Computed values

CaY2Te3 (space group Immm) / PET-MAD-S 1.6 (machine-learned potential) / lowest Γ-point phonon frequency excluding acoustic modes (imaginary reported as negative) 12.98 cm⁻¹
Ta₂MoGa₂ (space group #127) / PET-OMAD-S (machine-learned potential) / lowest Γ-point phonon frequency excluding acoustic modes (imaginary reported as negative) 65.70 cm⁻¹
ZrTiGe (space group #139) / GGA-PBEsol / lowest Γ-point phonon frequency excluding acoustic modes (imaginary reported as negative) 115.6 cm⁻¹
Au₅Cu₄Ga₂ (space group #12) / PET-OMat-S (machine-learned potential) / lowest Γ-point phonon frequency excluding acoustic modes (imaginary reported as negative) 32.03 cm⁻¹